{"formula": "Sr2WO5 (101) surface", "sg": "Pnma", "case": "terminated by 2 O over Sr, from the bulk band edges", "xc": "hybrid DFT (HSE06)", "conduction band minimum below the vacuum level [eV]": 1.87}
{"formula": "In2Te5(I)", "sg": "Cc", "case": "(001) surface, terminated by Te over Te and In, from the bulk band edges", "xc": "hybrid DFT (HSE06)", "conduction band minimum below the vacuum level [eV]": 3.95}